{"formula": "Sb1 Sc2 Te1", "sg": "Pmmn, no. 59", "case": "cell parameters taken from Sc2SbSe", "xc": "HSE06 hybrid DFT", "density of states within about 0.2 eV of the Fermi level [states/eV per atom]": 0.354}
{"formula": "Cl1 Co1 F1", "sg": "P2_1/m, no. 11", "case": "↑↓↑↓ spin order", "xc": "DFT-LDA", "magnetic moment [μB/atom]": 0.0}
{"formula": "Hg2 Y3", "sg": "P4/mmm, no. 123", "case": "at 6 GPa", "xc": "OFR2", "volume [Å³/atom]": 24}
{"formula": "O4 Pb2 Ti1", "sg": "I4/mmm, no. 139", "xc": "AM05", "remark": "doubtful", "electron effective mass [m_e]": 0.65}
{"formula": "ordered K3Zn0.5Cd0.5H5", "sg": "I-42m, no. 121", "case": "biaxial ε_∥ = -1%, (001) plane", "xc": "HSE06@PBE", "calculated band gap [eV]": 4.7}
{"formula": "SbP3Se6", "sg": "P21/m", "xc": "PET-OMat-S+D3(BJ) (machine-learned potential)", "volume [Å³/atom]": 23}
{"formula": "S2 Sc2 Se1", "sg": "R-3m, no. 166", "xc": "vdW-DF3-opt2", "volume [Å³/atom]": 22}
{"formula": "Ba1 Mg1 O6 Ta1 Y1", "sg": "F-43m, no. 216", "xc": "B1WC", "calculated smallest direct gap [eV]": 4.425}